DFT results

Calculations on an O atom (bonded to 1 In and 2 Ga at 1.88 to 2.10 Å) in a-InGaZnO (In:Ga:Zn = 3:2:1) (defect-free, melt-quenched sample 8) with r²SCAN (remark: such values missed their lab check; a learned potential made the glass) yield a ¹⁷O quadrupolar coupling constant C_Q of 4.14 MHz and a quadrupole asymmetry parameter η of 0.61.